DFT results

| compound | symmetry | method | share of sunlight that a flat surface absorbs [%] | plasmonic quality −ε1/ε2 at 633 nm | reflectance at 633 nm [%] | share of daylight that a film 10 nm thick passes [%] |
|---|---|---|---|---|---|---|
| ScYSe2 | #160 | r²SCAN | 50 | 0.72 | 51 | 68 |